Calculated properties

near-interfacial O-site N in a heterostructure of amorphous Al2O3 on bixbyite-phase In2O3(001) (7.2 Å past interface 1 into the bixbyite In2O3) was studied in HSE06 hybrid DFT (remark: one site in one model; includes a wider rearrangement of the stack; this method missed its lab check), where its +3/+2 transition level above the VBM of bixbyite In2O3 equals 1.07 eV.